Computed values

r²SCAN+D4 predicts that W4S9 in #160 has a vacuum potential step across an isolated monolayer of 0.73 eV.
r²SCAN+rVV10 gives Sb2Se2S in #166 a vacuum potential step across an isolated monolayer of 0.00 eV.